Computed values

Crystal & System & Method & Remark & Result \\
\hline
bare rutile GeO2(110) & etch step CF3I(g) → CF3 (on 1 O) + I (on 1 Ge) (CF3I breaking its C-I bond), 1.07 nm² cell & r2SCAN+rVV10 & sensitive to the slab's thickness; charges from the smooth valence density & q$_{Bader}$(TS) summed over the atoms from the gas 0.22 e; combined Bader charge of the atoms originally in the gas phase, with the products still adsorbed 0.27 e \\
β-Si$_3$N$_4$(0001) with NH$_2$ and NH coverages of 6.0 and 6.0 nm⁻² & etch step (*N)2(*NH)SiCl + HF(g) → (*N)(*NH)SiClF + *NH (HF breaking the Si-N back bond (to *N)), 1.50 nm² cell & r2SCAN+rVV10 & charges from the smooth valence density & combined Bader charge of the atoms originally in the gas phase, with the products still adsorbed -0.45 e \\
a-SiO$_2$ surface with OH coverage of 4.1 nm⁻² & etch step (*O)3SiF + CF4(g) → (*O)2SiF2 + *OCF3 (CF4 breaking the Si-O back bond), at the Si that starts bonded to F at 1.58, O at 1.60, O at 1.61 and O at 1.63 Å, whose 1.63 Å bond breaks, 1.45 nm² cell & r2SCAN+rVV10 & one patch of a glass that a learned potential made; one site of one small amorphous model; the reference surface relaxed to a lower form; the surface is metastable, as it has a lower form; charges from the smooth valence density & q$_{Bader}$(TS) summed over the atoms from the gas 0.01 e; combined Bader charge of the atoms originally in the gas phase, with the products still adsorbed -0.29 e \\
pristine α-Al$_2$O$_3$(1$\bar{1}$02) & etch step PF3(g) → F (on 1 Al) + PF2 (on 2 Al and 1 O) (PF3 breaking its P-F bond), 1.22 nm² cell & r2SCAN+rVV10 & the saddle covers only a later part of the step; charges from the smooth valence density & q$_{Bader}$(TS) summed over the atoms from the gas -0.16 e \\
clean monoclinic ZrO$_2$($\bar{1}$11) & reaction Ti(OiPr)4 → Ti(OiPr)3* + OiPr* (dissociative adsorption), 1.33 nm² cell & r2SCAN+rVV10 & the saddle covers only a later part of the step; charges from the smooth valence density & total atomic charge from Bader analysis of the atoms that came from the gas, at the TS -0.15 e \\